| crystal | space group | functional | volume [Å³/atom] |
|---|---|---|---|
| rhombohedral C4 S1 Se1 Te2 Tl8 | #160 | DFT-PBEsol | 25 |
| tetragonal Ga1 N2 Sc1 | #123 | MACE-MPA-0 (machine-learned potential) | 11 |
| IrGa3 | P42/mnm | SCAN | 17 |
| Zn3CdTe4 | P-43m | Stillinger-Weber (force field) | 30 |
| tetragonal La1 O6 Sc2 Y1 | #121 | DFT-PBEsol | 13 |
| trigonal C1 N1 Nb4 S2 | #164 | DFT-PBE | 14 |
| hexagonal Fe3 Mo1 | #194 | DFT-PBEsol | 11 |
| rhombohedral Al2 Ga1 La1 O6 | #146 | DFT-PBEsol | 10 |